First-principles data

[rSCAN] ordered Ga0.375Al0.625As (space group P3m1, #156), +2.4% (11-20) biaxial strain: calculated smallest valence-to-conduction band gap at the same k-point = 1.080 eV